Simulation summary

## TaPd₃(001) in P2₁/m, no. 11, 9.0 Å film
r2SCAN+SOC results
E_vac − EF: 4.81 eV

## Hf₂CrN₃(010) in Immm, no. 71, 8.9 Å film
HSE06 results
E_vac − EF: 2.10 eV

## Y₃CuAl₅, (101̄0) surface slab, about 12 Å thick (on the ordered crystal's own axes), with La for the outermost Y
rVV10 results
E_vac − EF: 3.05 eV

## rock-salt NpSe(110), 10.1 Å film
r2SCAN results
E_vac − EF: 2.69 eV

## Rh₄InSn₆(001) in I4̄2m, no. 121, 14.5 Å film
WC results
E_vac − EF: 4.45 eV

## YFePdSi2 in I-4m2, (100) surface, 11.8 Å film
r2SCAN results
remark: doubtful
E_vac − EF: 4.16 eV

## SrCa₂Zn₂Si₂(112̄0) in R3̄m, no. 166, 6.3 Å film
r2SCAN results
E_vac − EF: 3.45 eV

## Pd₃Ni₇(100) in C2/m, no. 12, 19.1 Å film
HSE06 results
E_vac − EF: 4.15 eV

## FeCo₄Ni₇(001) in P1̄, no. 2, 18.0 Å film
BEEF-vdW results
E_vac − EF: 5.18 eV

## Lu₂Cu₂In(100) in P4/mbm, no. 127, 10.9 Å film
BEEF-vdW results
E_vac − EF: 3.50 eV

## Pd8AgZn2 in Immm, (010) surface, 10.3 Å film
PBEsol results
E_vac − EF: 4.99 eV

## MgMnCu₂S₄(100) in I4̄2m, no. 121, 10.6 Å film
r2SCAN+rVV10 results
E_vac − EF: 5.40 eV

## Ag₃In(100) in Pmmn, no. 59, 9.4 Å film
r2SCAN+rVV10 results
E_vac − EF: 4.50 eV

## WPt2 in Cmcm, (001) surface, 9.0 Å film
r2SCAN results
E_vac − EF: 5.39 eV

## RhCo(110) in I4₁/amd, no. 141, 7.7 Å film
r2SCAN+rVV10 results
E_vac − EF: 4.65 eV

## TaVB₃(001) in Cmcm, no. 63, 9.1 Å film
r2SCAN+SOC results
E_vac − EF: 4.60 eV

## RuRh₂Pt(100) in I4̄m2, no. 119, 7.6 Å film
r2SCAN results
E_vac − EF: 5.23 eV

## D022 MoNi₃(100) in I4/mmm, no. 139, 7.1 Å film
HSE06 results
E_vac − EF: 4.82 eV

## La₂AlSi(010) in Amm2, no. 38, 6.7 Å film
PBEsol+SOC results
E_vac − EF: 3.20 eV

## W₄Mo₂C₃(010) in Cm, no. 8, 9.0 Å film
HSE06 results
E_vac − EF: 4.68 eV

## TiCuB(001) in Cmcm, no. 63, 4.5 Å film
r2SCAN results
E_vac − EF: 4.18 eV

## Ti₃CN₂(010) in Cmcm, no. 63, 12.7 Å film
HSE06 results
E_vac − EF: 3.20 eV

## RuCoNi2 in P-6m2, (11-20) surface, 3.8 Å film
PBEsol results
E_vac − EF: 4.61 eV

## ScPt₃Ga₃(0001) in R3̄, no. 148, 11.7 Å film
PBEsol results
E_vac − EF: 3.09 eV

## PdAu2Zn6 in C2/m, (100) surface, 8.3 Å film
mBEEF results
E_vac − EF: 4.30 eV

## ZrCoNiSn in F-43m, (110) surface, 11.0 Å film
PBEsol results
E_vac − EF: 4.02 eV

## Tl₂CdGeS₄(001) in I4̄2m, no. 121, 6.5 Å film
PBEsol results
remark: doubtful
E_vac − EF: 5.55 eV

## Mg2Ag3In in P-3m1, (11-20) surface, 9.4 Å film
LDA results
E_vac − EF: 4.33 eV

## BaFe₂Se₄(101) in I4/m, no. 87, 12.9 Å film
TASK results
remark: not the ground state; doubtful
E_vac − EF: 4.84 eV

## MnFeAs(101̄0) in P6̄2m, no. 189, 16.1 Å film
PBEsol results
E_vac − EF: 4.28 eV

## MnPt₃Cu(001) in Cmcm, no. 63, 7.7 Å film
PBEsol results
remark: not the ground state
E_vac − EF: 5.13 eV

## Cs₂TlMnCl₆(110) in Fm3̄m, no. 225, 11.2 Å film
r2SCAN results
E_vac − EF: 5.61 eV